{"compound": "CH3CH2CH2CH2/Ru(0001)", "method": "rev-vdW-DF2", "net adsorbate charge (Bader partitioning of the electron density) [e]": -0.23, "adsorption-induced work function change at a coverage of one adsorbate per 1.02 nm² [eV]": -0.82, "maximum harmonic vibrational wavenumber of the adsorbate [cm^-1]": 3015}
{"compound": "BBB/Mo(321)", "method": "rev-vdW-DF2", "net adsorbate charge (Bader partitioning of the electron density) [e]": -1.62, "adsorption-induced work function change at a coverage of one adsorbate per 1.11 nm² [eV]": 0.21, "maximum harmonic vibrational wavenumber of the adsorbate [cm^-1]": 1017}